r²SCAN+U+rVV10 gives K4W2OCl10 (I4/mmm) a calculated VBM–CBM gap of 1.36 eV.
hybrid DFT (HSE06) gives RbTlBiF6 (P2_1/c) a calculated VBM–CBM gap of 2.39 eV.
DFT (r2SCAN) predicts that Ag4TeO5 (C2/c) has a calculated VBM–CBM gap of 0.24 eV.
DFT (r2SCAN) gives Cr4Si3 (R-3) a calculated VBM–CBM gap of 0.00 eV.
r²SCAN+U predicts that VO(OH) (Pc) has a calculated VBM–CBM gap of 0.98 eV.
DFT (r2SCAN) predicts that VTc (Pm-3m) has a calculated VBM–CBM gap of 0.00 eV.
DFT (r2SCAN) predicts that Au2HfO5 (Pmn2_1) has a calculated VBM–CBM gap of 1.68 eV.
DFT (r2SCAN) gives TiMn2Rh (Cmcm) a calculated VBM–CBM gap of 0.00 eV.
DFT (r2SCAN) predicts that Mg2Zn2SiN4 (Pca2_1) has a calculated VBM–CBM gap of 1.55 eV.
r²SCAN+U+rVV10 gives FeGeF7 (Pnna) a calculated VBM–CBM gap of 3.61 eV.
DFT (r2SCAN) predicts that In2NbO5 (P21/c) has a calculated VBM–CBM gap of 2.31 eV.
DFT (r2SCAN) gives Fe8GaGe (P4/m) a calculated VBM–CBM gap of 0.00 eV.
DFT (PBEsol) gives SiB10P10 (I4_1md) a calculated VBM–CBM gap of 0.66 eV.
DFT (PBEsol) gives Fe4Co3Ni (Im-3m) a calculated VBM–CBM gap of 0.00 eV.
DFT (r2SCAN) predicts that ReFeNi2 (Cmcm) has a calculated VBM–CBM gap of 0.00 eV.
hybrid DFT (HSE06) predicts that Zr3O5Se (R-3m) has a calculated VBM–CBM gap of 2.18 eV.